Crystal; Space group; System; Functional; Remark; Result
N_O near the Al2O3/Al0.25Ga0.75N(0001) interface; -; 1.0 Å into the amorphous Al2O3 from interface 1, the Ga face, (0001), of Al0.25Ga0.75N against Al2O3, at a site bonded to 2 Al + 1 Ga; DFT (r2SCAN); "one site in one model; the same calculation in HSE06 missed its lab check"; E(0/-1) − EV, with EV of Al0.25Ga0.75N 1.87 eV
amorphous indium gallium zinc oxide with an atomic ratio of In:Ga:Zn = 1:2:1; -; "O atom (bonded to 2 Ga and 1 Zn; to 1 In, 2 Ga and 1 Zn without the defect; 2.68 Å from the defect) at an O vacancy (charge +2; the missing O was bonded to 1 In and 2 Ga; nearest metals Ga at 2.1 Å, Ga at 2.3 Å, In at 3.2 Å, In at 3.4 Å and Ga at 3.5 Å)"; HSE06 on r²SCAN geometries; "such values missed their lab check; a learned potential made the glass; the structure isn't a minimum in HSE06; includes a lasting rearrangement of the glass"; ¹⁷O quadrupolar coupling constant C_Q 5.55 MHz
bixbyite yttrium oxide; -; (Hf_Y–Si_Y) defect complex, charge 0, on the Y site with 6 O at 2.25 to 2.33 Å, atom: Si with 3 O at 1.70 to 1.71 Å and 3 Y at 2.91 to 3.02 Å, part of the defect; PBEsol ΔSCF on r²SCAN geometries; "such values missed their lab check; the frozen core may make Si's shifts 10 to 20% too large"; ΔEB(Si 2p) relative to Si_Y (q = +1) -1.47 eV
transition state of the gas-phase reaction Ru(cyclo[CHCHCHCHN])(EtCp) + Si(CH3)(OSiH3)3 → Ru(cyclo[CHCHCHCHN])(CH3) + Si(OSiH3)3(cyclo[C(CH2CH3)CHCHCHCH]); -; "singlet path, step 2 of 2; second reactant: a molecular model of a methyl; surface modeled: a low-k organosilicate"; ωB97X-D3(BJ); -; "Si–C separation for the bond created by the reaction 2.05 Å; Mayer bond order for the silicon–carbon bond established in the course of the reaction 0.72"
Zn4SeS3; P-43m; interstitial K, an ordered alloy; hybrid DFT (HSE06); "a lower state may be missing; the carriers may be the host's own; a further charge may be stable; this method missed its lab check"; only stable charge state q 1 e
hydroxylated m-HfO2(001) at a bridging OH coverage of 7.6 nm⁻²; -; Al atom (bonded to 3 Cl, and to O of the surface) of intact adsorbed AlCl3, coverage 0.95 per nm²; HSE06 ΔSCF on r²SCAN+rVV10 geometries; "its lab check passed, but had no case like this; its calibration, in a metal, may not carry over; at best metastable, as a reacted form is lower"; Al 2p3/2 core ionization energy (relative to the vacuum level of the surface with no adsorbate, calibrated using one experimental peak) 79.93 eV
rutile germanium dioxide; P42/mnm, #136; (Cl_O–V_O) defect complex, in the lowest form on its migration path; DFT (r2SCAN); not checked against measurements; "lowest eigenvalue of the elastic dipole tensor in charge state +1, with the Fermi level at the VBM (positive for lattice expansion) -2.0 eV; intermediate principal component of the defect elastic dipole in charge state +1, Fermi energy at the valence-band maximum, positive for a defect that expands the host 13.3 eV; largest elastic dipole eigenvalue at charge +1, Fermi energy at the valence-band maximum (positive if the lattice expands) 20.4 eV"
amorphous In-Zn mixed oxide with a molar In-to-Zn ratio of 5:1; -; "In atom (bonded to 5 O; to 6 O without the defect; 2.49 Å from the defect) at interstitial H (charge -1; as a hydroxyl; nearest metals Zn at 2.2 Å, In at 2.4 Å, In at 2.5 Å, In at 2.7 Å and In at 3.1 Å)"; LAK on r²SCAN geometries; "such values missed their lab check, which had only other elements; a learned potential made the glass; the structure isn't a minimum in HSE06; it may ionize in a larger cell; metals trap two of the electrons, and in HSE06 such forms are almost never as stable as charge +1; includes a lasting rearrangement of the glass"; ¹¹⁵In NMR quadrupolar coupling parameter C_Q 139 MHz
dissociation step Mo(PF3)2(ad) → Mo(PF3)(ad) + PF3(ad) on β-Mo2N(001) with mixed Mo/N termination; -; -; r²SCAN+rVV10//rev-vdW-DF2; "the same calculation in rev-vdW-DF2 missed its lab check; the barrier may be far too high, as the path may not begin at the reactant's lowest pose; no saddle, as the path falls straight to the products"; peak energy of the proposed reaction pathway with respect to the adsorbed reactant 0.93 eV
zinc-blende CdTe; F-43m; Ni on Cd's site; hybrid DFT (HSE06); this method missed its lab check on levels; emission bandwidth at 300 K for hole capture by a center of charge -1 0.22 eV
amorphous In-Ga-Zn oxide (In:Ga:Zn = 3:2:1); -; In atom (bonded to 6 O at 2.03 to 2.62 Å), defect-free, quenched sample 6; r²SCAN with semicore states; "such values missed their lab check, which had only other elements; a learned potential made the glass; the sign means little, as η is near 1"; ¹¹⁵In NMR quadrupolar coupling parameter C_Q -309 MHz
GB diffusion of N in the Σ5 (310)[001] symmetric tilt GB of fcc Ir; -; -; DFT-PBEsol; the same calculation in r2SCAN missed its lab check; "Q along [001] (formation + migration) 0.88 eV; Q along [1-30] (formation + migration) 0.99 eV; activation energy in the easiest direction minus the bulk value -1.23 eV; segregation-corrected activation energy difference, Qgb + E_seg − Q_bulk (easiest direction) -2.91 eV"
monoclinic gallium oxide; -; (Mg_Ga–V_Ga) defect complex, on the Ga site with 4 O neighbours at a mean 1.84 Å and the Ga site with 6 O neighbours at a mean 2.00 Å, net spin 2 μB at charge -2 and 1 μB at charge -3, in a metastable form at charge -2; DD-r²SCAN; "the pair isn't bound at some charges; an unsure charge correction; the host also self-traps holes; its two charges lie on unlike sites; such barriers missed their lab check, and real ones can be far lower"; activation barrier for capture of a hole at charge -3, Marcus model 0.22 eV
AlN(10-10) fully covered with Al–NH2 and N–H groups (one adsorbate per top-layer Al or N); -; "band of the antisymmetric Si-C stretch of CH3 bonded to Si (mixed with the rock of CH3 bonded to Si; 2 modes per cell) at the reacting site after the step N-H* + SiMe3(NMe2) → N-SiMe3* + HNMe2, 0.9 nm² cell"; rev-vdW-DF2; the product may have lower forms; mean bond length ⟨r⟩ of the stretching bonds 1.887 Å
AlF3; -; recoiling F atom, α-AlF3 structure, bonded to 2 Al, 176-atom cell at 0 K, kicked about 3° off [-1010], 78° from pointing at a bonded neighbour, on a line that passes 0.2 Å from the F atom 3.4 Å ahead, one trajectory after a recoil of 20.6 eV; r²SCAN molecular dynamics; -; "time of maximum E_pot 77.7 fs; PKA displacement at the potential energy maximum 2.47 Å; minimum Al–Al distance reached in the cell 2.99 Å; minimum Al–F pair separation r_min attained in the simulation box 1.47 Å; minimum F–F distance reached in the cell 1.40 Å"
fourth intermediate in the aqueous cleavage of the Si-N bond of Si(NH2)F2-N(SiH3)2 (a cluster model of silicon nitride) by H3PO4 with H3O⁺; -; "3 further explicit waters, etchant at 1 mol/L, its parts already together, associative path; at this point: adduct"; ωB97M-V/SMD//B3LYP-D4; -; "Si(central)–N(leaving) Wiberg index 0.46; IAO charge on the central Si atom 1.87 e; IAO charge on the leaving N -1.08 e"